Computed values

Cu<sub>2</sub>Nb<sub>8</sub>O<sub>21</sub> (space group C2/m)
functional: DFT (r2SCAN)
static k value: 32